First-principles data

According to hybrid DFT (HSE06), interstitial Si near the interface of SiO2 on Si(001) (model 3) (5.4 Å into Si from interface 1, 4 Si bonds at q = +2, 4 Si bonds at q = -1) (remark: one site in one model; its depth differs with its charge; this method missed its lab check) has an a_iso (29Si, atom with the most spin, q = +1) of -50.9 MHz.